formula; space group; functional; result
ScGa₂Al₃; No. 123; r2SCAN, for the best-conducting or the mean polarisation; E_pl of the lowest plasmon mode (best-conducting or average polarization) 15.20 eV
LuCuSi; No. 187; phonons alone in r2SCAN, at 300 K; electron MFP at 300 K from r²SCAN 6.3 nm
BaB₂O₄; No. 14; r2SCAN; magnetization M 0.0 Bohr magnetons per atom
Sr₂SiSeS₃; No. 4; r2SCAN; magnetization M 0.0 Bohr magnetons per atom
ordered Hf₀.₅Zr₀.₅O₂; No. 119; r2SCAN; magnetization M 0.0 Bohr magnetons per atom
beta-Ta₂N; -; r2SCAN; "energy width of the hyperbolic regime 0.00 eV; C*_ab 4; CIE L* 77; a* value -1; b* color value (+ yellow, − blue) 4; lowest principal plasma energy 3.28 eV"
ScRh₆Ir; No. 225; r2SCAN; "calculated density 12.51 g/cm³; decomposition energy (negative if stable) -21 meV atom⁻¹; atomisation energy per atom 5.86 eV per atom; DOS at the Fermi level 0.78 per eV per atom"
BaSeS₂; No. 113; r2SCAN+rVV10; volume per atom 25 Å3/atom
LuTl; No. 221; r2SCAN; formation energy from the elements -0.3 eV per atom
BeAlWN₃; No. 156; r2SCAN; electron effective mass 0.53 m_0
W2MoPt; P21/m; r2SCAN; volume per atom 16 Å3/atom
Pd₃As; No. 82; r2SCAN; magnetization M 0.0 Bohr magnetons per atom
LuTeCl; No. 11; PBE; magnetization M 0.0 Bohr magnetons per atom
ThScB₄; No. 191; phonons alone in r2SCAN, at 300 K; electron MFP at 300 K from r²SCAN 13.9 nm
TlScO₂; No. 194; r2SCAN; volume per atom 15 Å3/atom
Sr2YCu3O7; Pmmm; r2SCAN; volume per atom 12 Å3/atom